First-principles data

formula, space group, functional, result
ordered BaPd3As0.5P0.5, R-3m, r2SCAN meta-GGA, average interband ε₂ between 800 and 2500 nm 19
BaHI2, C2/m, r2SCAN+rVV10, formation enthalpy -1.51 eV atom⁻¹
KTlGeSe2S, C2/m, r2SCAN+rVV10, B_0 20 GPa
Bi3ScO6, R-3, GW (G₀W₀@r2SCAN), computed E_gap 3.71 eV